{"compound": "trigonal Nb4W2Mo3", "space_group": "P-3m1", "method": "Meep, on r²SCAN", "contrast of the mask's dense lines [%]": 90.3, "mask's difference in best focus between two pitches [nm]": 13.6}